1. monoclinic Hf5ZrN6 in C2/m, #12, -2% biaxial strain in the (001) plane: PBEsol lattice constant a 5.403 angstrom, length of lattice vector b 9.363 angstrom, lattice parameter c 5.585 angstrom, density ρ 13.26 g/cm³, mean NN distance 2.214 angstrom, minimum first-shell distance around Zr 2.266 angstrom